{"compound": "Fe2Mg2Se5", "space_group": "C2, no. 5", "method": "r²SCAN+rVV10", "largest site-resolved magnetic moment [Bohr magnetons]": 3.56, "magnetization [T]": 0.00, "energy advantage of parallel spin alignment over the best alternative arrangement [meV per magnetic atom]": -357}
{"compound": "Sn2ZnSb2", "space_group": "C2, no. 5", "method": "r²SCAN+rVV10", "E_f [eV atom⁻¹]": -0.06}
{"compound": "Cr3Y2Ge", "space_group": "C2, no. 5", "method": "r2SCAN", "net spin moment [μ_B/atom]": 0.00}
{"compound": "K3Na2Sr3Nb4Mo4O24", "space_group": "C2", "method": "r2SCAN", "modulus of elasticity in shear [GPa]": 106, "tensile modulus [GPa]": 268}
{"compound": "PtRh3Mn4", "space_group": "R-3m, no. 166", "system": "(01-18)-oriented surface", "method": "r2SCAN", "specific surface energy [J/m2]": 2.00}
{"compound": "Cs3Cu2O5", "space_group": "Cmcm", "method": "r²SCAN+U", "E_f [eV atom⁻¹]": -1.01}
{"compound": "Re4Mo8CoZn7Li4O48", "space_group": "R3m, no. 160", "method": "r²SCAN+U", "E_f [eV atom⁻¹]": -1.83}
{"compound": "LuCuO3", "space_group": "Pnma", "system": "(111) surface", "method": "r²SCAN+U", "specific surface energy [J/m2]": 1.47}
{"compound": "VSnMgCuO6", "space_group": "P21/c, no. 14", "method": "r²SCAN+U", "crystallographic density D_x [g/cm^3]": 5.01}
{"compound": "Ta3O", "space_group": "R-3c", "system": "(20-25) surface", "method": "r2SCAN", "vacuum work function [eV]": 3.85}
{"compound": "SnIr5RuScB", "space_group": "Imm2, no. 44", "system": "(010)-oriented surface", "method": "r2SCAN", "specific surface energy [J/m2]": 2.36}
{"compound": "NbCu2O3", "space_group": "P4/nmm, no. 129", "method": "r2SCAN", "cell volume per atom [Å³ per atom]": 10.8}
{"compound": "L21 AlTiCo2", "system": "double counting: fixed, bands: pbesol, kelvin: 600", "method": "PBEsol+DMFT at 600 K with a fixed double counting", "proportion of states on the magnetic ions at the poorer edge of the DMFT band gap, defined as 0 if the gap is absent or set by a broad band [%]": 0.00}
{"compound": "IrFe3Ba2As4", "space_group": "P4/nmm, no. 129", "method": "r2SCAN", "bulk modulus [GPa]": 69}
{"compound": "Mn3LaC", "space_group": "R-3m, no. 166", "method": "r2SCAN", "crystallographic density D_x [g/cm^3]": 6.77, "cohesive energy [eV atom⁻¹]": 4.07, "D(E_F) [per eV per atom]": 0.609}
{"compound": "As2TeS2", "space_group": "R-3m, no. 166", "method": "r²SCAN+rVV10", "net spin moment [μ_B/atom]": 0.00}
{"compound": "Bi2YNa2Cs", "space_group": "Pbcm, no. 57", "method": "r2SCAN", "calculated E_gap [eV]": 1.10}
{"compound": "ordered K0.75Li0.25Ge", "space_group": "Pnma, no. 62", "system": "(010)-oriented surface", "method": "r2SCAN", "ionization potential (IP) [eV]": 2.64}
{"compound": "Ga2Ni3Ge", "space_group": "C2/m, no. 12", "method": "r2SCAN", "cell volume per atom [Å³ per atom]": 13.0}
{"compound": "Ga2PtCoO6", "space_group": "P-31m, no. 162", "method": "r²SCAN+U", "remark": "the magnetic order is undecided", "net spin moment [μ_B/atom]": 0.10}
{"compound": "AlAsF8", "space_group": "P-1, no. 2", "method": "r2SCAN", "cell volume per atom [Å³ per atom]": 12.7}
{"compound": "Al9Mn3Nb", "space_group": "P63/mmc, no. 194", "method": "r2SCAN", "E_f [eV atom⁻¹]": -0.14}
{"compound": "Al2SrBa2N4", "space_group": "P21/c, no. 14", "method": "r2SCAN", "crystallographic density D_x [g/cm^3]": 5.13, "E_compound − E_competing phases [meV atom⁻¹]": 1, "cohesive energy [eV atom⁻¹]": 4.73}
{"compound": "ZrO2 (zirconium(IV) oxide)", "space_group": "P4/nmm, no. 129", "experiment": "ZrO2 (monoclinic, P21/c): formation enthalpy -1100.6 kJ/mol (298 K)", "method": "r2SCAN", "E_f [eV atom⁻¹]": -3.55}